Simulation summary

compound	space group	theory	remark	energy of mixing from Mg2HfTiN4 and Zn2HfTiN4 in the P2/m structure [meV/atom]
MgZnHfTiN4	P2/m	rSCAN	doubtful: it includes the strain energy of another functional's geometry	-10.39